[r²SCAN] MgTiCu4 [F-43m]: average DOS within approximately ±0.4 eV of the Fermi level = 0.622 states/eV per atom
[HLE16] TlNbOF4 [C2], (100) surface, 13.9 Å film: calculated band gap Eg = 3.26 eV
[BEEF-vdW] Co2Cu4AgAl [Pmm2] (remark: doubtful): electron spin polarization in an energy window around EF = -53.47 %
[r²SCAN] Ba2CuO3 [No. 71], Sc_{Cu}, 1 in 5 (remark: doubtful: a missing or small moment may come from starting with too little spin, or none): substitution energy = -4.65 eV
[r²SCAN] HfNb2Mo8 [C2/m]: average DOS within approximately ±0.4 eV of the Fermi level = 0.569 states/eV per atom
[HSE12s] Ca2VN3 [No. 36], Va_{N}^{0} (5-fold site), 36-atom cell: calculated energy gap between occupied and unoccupied states = 1.688 eV, total magnetic moment per cell = 1 Bohr magnetons, max. atomic spin moment ms = 0.916 Bohr magnetons
[r²SCAN] InAl5Sb5As [No. 6]: theoretical density = 4.412 g/cc, nearest-neighbor distance averaged over all atoms = 2.616 Å, lattice constant a = 7.547 Å, unit-cell parameter b = 4.368 Å, unit-cell parameter c = 10.66 Å, angle β between the conventional lattice vectors a and c = 90.08 °
[HSE06] Mg2ZnO3, slab cut parallel to the (001) plane, about 13 Å thick ({100} on the underlying cubic axes): calculated minimum vertical band gap = 4.167 eV
[rev-vdW-DF2] ordered Hf0.5Zr0.5S1.5Te0.5 [No. 6], freestanding sheet, 2 layers (remark: doubtful): vacuum work function = 5.15 eV
[MACE-MPA-0 (machine-learned potential)] TlMnSbI6 [P312], neutral Li interstitial, 27-atom cell, from the pure elements: defect formation energy = -1.59 eV
[MACE-MPA-0 (machine-learned potential)] Sc3Zr3MnBiSb [No. 174]: ΔHf = -0.48 eV per atom
[GGA-PBEsol] Mg2Au3Bi [No. 123]: bulk elastic modulus = 91 GPa
[HSE06] LaIrZn(11-20) surface [No. 187], 10.8 Å film: vacuum work function = 3.24 eV
[r²SCAN] Au5Cu3 [P4/mmm], (110) surface, 8.0 Å film: vacuum work function = 4.95 eV
[GGA-PBEsol] Ta3Nb4 [No. 139], W_{Ta} (site 1 of 2), 1 in 15: substitution energy = -0.09 eV
[PET-OMAD-S+D3(BJ) (machine-learned potential)] HgTeCl [No. 2]: lowest optical phonon frequency at Γ (imaginary shown as negative) = 37.60 cm-1
[GGA-PBEsol] SnS2 [No. 141], Rh_{Sn}, 1 in 8 (remark: doubtful): total magnetic moment per cell = 0.005 Bohr magnetons, max. atomic spin moment ms = 0.000 Bohr magnetons
[r²SCAN+D3(BJ)-ATM+SOC] CaHg2(11-20) surface [No. 191], 12.2 Å film: vacuum work function = 4.00 eV
[GGA-PBEsol] YNiAl3 [No. 62]: mean atomic volume = 17.1 A^3/atom
[HSEsol] CaNi2In2 [No. 139], Ca_{In}^{0}, 25-atom cell: average DOS within approximately ±0.4 eV of the Fermi level = 0.430 states/eV per atom
[PBEsol+DMFT] NbZn7Se8 [No. 115], far pair: highest long-lived on-site d-electron moment in the paramagnetic (PM) phase = 2.396 Bohr magnetons, instantaneous d-shell moment (maximum over sites) = 2.667 Bohr magnetons
[r²SCAN] Pt2Co5Al7 [P2/m]: mean atomic volume = 12.3 A^3/atom
[SOGGA] Y2CuAs2 [No. 194] (remark: doubtful): average DOS within approximately ±0.2 eV of the Fermi level = 0.350 states/eV per atom
[HSE06] KEuSiS4 [P21/m], Sb substituting for Si, 1 in 4 (remark: doubtful: the run may have ended in a false, metastable or unconverged electronic or spin state): average DOS within approximately ±0.4 eV of the Fermi level = 0.193 states/eV per atom, electron spin polarization in an energy window around EF = 99.64 %